With r2SCAN meta-GGA, we obtain for LuGa₃O₆ (P2₁/c, monoclinic) a density of 6.79 g cm⁻³, a formation energy ΔE_cp relative to the most competing phases of 66 meV per atom and a cohesive energy (E_coh) of 5.48 eV per atom.
Calculations on Ni3PdO4 (Cmmm) with r2SCAN meta-GGA yield a density of 7.45 g cm⁻³, a formation energy ΔE_cp relative to the most competing phases of 160 meV per atom and a cohesive energy (E_coh) of 4.55 eV per atom.
Calculations on Sc₄Fe₇Si₆ (Im-3m, cubic) with r2SCAN meta-GGA yield a density of 5.19 g cm⁻³, a cohesive energy (E_coh) of 4.97 eV per atom and a density of states at the Fermi level of 0.603 per eV per atom.
Calculations on Sr₂SnWO₆ (P2₁/c, monoclinic) with r2SCAN meta-GGA yield a density of 6.18 g cm⁻³, a formation energy ΔE_cp relative to the most competing phases of 79 meV per atom and a cohesive energy (E_coh) of 5.78 eV per atom.
Calculations on BiCuInSe4 (R-3m) with r2SCAN+rVV10 yield a density of 6.68 g cm⁻³, a formation energy ΔE_cp relative to the most competing phases of 32 meV per atom, a cohesive energy (E_coh) of 3.31 eV per atom and a density of states at the Fermi level of 0.22 per eV per atom.
Calculations on SrMn3HfN5 (Cmcm) with r2SCAN meta-GGA yield a density of 6.50 g cm⁻³, a cohesive energy (E_coh) of 5.13 eV per atom and a density of states at the Fermi level of 0.06 per eV per atom.
Calculations on TiVMoSe₅ (P2₁/m, monoclinic) with r2SCAN+rVV10 yield a density of 6.06 g cm⁻³, a formation energy ΔE_cp relative to the most competing phases of 43 meV per atom, a cohesive energy (E_coh) of 4.68 eV per atom and a density of states at the Fermi level of 0.29 per eV per atom.
With r2SCAN meta-GGA, we obtain for K₂Nb₃SbO₁₁ (P1, triclinic) a density of 5.10 g cm⁻³ and a cohesive energy (E_coh) of 5.77 eV per atom.